Computed values

PBE run on C54 titanium digermanide(001) slab, slab thickness = 13.2 Å finished: surface energy γ = 1.50 J/m2
PBEsol run on Co2Al (P-3m1), neutral cobalt vacancy defect (next to 8 Co), calculated in a cell of 36 atoms finished: DOS near EF (about ±0.4 eV) = 0.990 states/eV per atom, spin polarisation in the vicinity of the Fermi level = -47.40 %, net spin magnetisation per cell = 18.72 μB, maximum local spin moment = 1.743 μB
LDA run on ordered AlP0.5As0.5 (P3m1), neutral phosphorus vacancy defect, 36 atoms per supercell, pure elements as reference (remark: doubtful: it includes the strain energy of another functional's geometry) finished: formation energy E_f = 4.26 eV
AM05 run on ordered Na0.75Li0.25Br0.5Cl0.5 (Cmm2) (remark: doubtful: it includes the strain energy of another functional's geometry) finished: enthalpy of mixing ΔH_mix from the P-43m end members Na3LiBr4 and Na3LiCl4 = 2.778 meV atom⁻¹
LDA run on Ta2NbCN2(010) slab (Amm2), slab thickness = 18.5 Å (remark: doubtful: it includes the strain energy of another functional's geometry) finished: surface energy γ = 3.78 J/m2
BLYP run on TiS (titanium monosulphide) (P-6m2), (11-20) slab, slab thickness = 8.2 Å finished: work function Φ = 3.50 eV
EAM (force field) run on W2Pt3Au3 (P4mm) finished: mean atomic volume = 16.8 Å³ per atom
PBE run on NaPb(110) slab (P4/mmm), slab thickness = 7.1 Å finished: work function Φ = 3.12 eV
LDA run on Pb2SO (Pmc21) (remark: doubtful: it includes the strain energy of another functional's geometry) finished: ΔEf = -0.78 eV per atom
r2SCAN+D4 run on BiSbTe3 (P2/m) (remark: doubtful: it includes the strain energy of another functional's geometry) finished: ΔEf = -0.19 eV per atom
PBEsol run on CoAgAl2 (P4mm), (110) surface, 4.5 Å film finished: surface energy γ = 1.28 J/m2
PBE run on double perovskite LiLa2RuO6(010) slab, slab thickness = 11.6 Å (remark: not the ground state) finished: magnetic moment per atom = 0.30 Bohr magnetons per atom
HSE06@PBE run on zinc blende cadmium(II) selenide(110) slab (F-43m), slab thickness = 6.6 Å finished: E_vac − E_VBM = 6.19 eV; vs measured: CdSe (wurtzite, P63mc): ionisation energy 6.62 eV ((110) face, photothreshold)
PET-MAD-S 1.6 (machine-learned potential) run on ordered CdTe0.5Se0.5 (P-4m2) finished: incompressibility = 42 GPa
r2SCAN run on Al3PAs2 (P3m1) finished: calculated VBM–CBM gap = 1.73 eV
PBE+D3(BJ) run on MoSSe (P63mc) finished: effective mass of electrons = 0.54 m0
MACE-MPA-0 (machine-learned potential) run on Au (I4/mmm), (001) surface, 5.7 Å film finished: surface energy γ = 1.04 J/m2; vs measured: Au (Fm-3m): mean surface energy 1.41 J/m² (near melting point)
PBEsol run on V2WC3(10-10) slab (P-62c), slab thickness = 8.5 Å finished: work function Φ = 4.13 eV
r2SCAN run on PdNb2S3Se3, neutral selenium vacancy defect (site 1 of 3) in a sheet, calculated in a cell of 27 atoms finished: vertical distance between the top and bottom atoms = 3.581 Å, average outward displacement of the defect's nearest neighbors = 0.093 Å, maximum change in position of a host atom = 0.197 Å
PBEsol run on ordered Sn0.5Si0.5O2 (P-421m), neutral silicon vacancy defect, calculated in a cell of 24 atoms finished: net spin magnetisation per cell = 3.972 μB, maximum local spin moment = 0.527 μB
PET-OMAD-S (machine-learned potential) run on Pb9Cd3SeS5Te6 (Cm) finished: mean atomic volume = 28.0 Å³ per atom
r2SCAN run on spinel ZnCo2S4, neutral sulfur-on-cobalt antisite, calculated in a cell of 28 atoms finished: net spin magnetisation per cell = 1 μB, maximum local spin moment = 0.335 μB
PBE+D3(BJ) run on Bi3SbTe6 (Pm), freestanding sheet, 2 ML (remark: doubtful) finished: E_vac − E_VBM = 4.87 eV
WC run on PbSnO2, sheet (remark: doubtful) finished: E_vac − E_VBM = 4.32 eV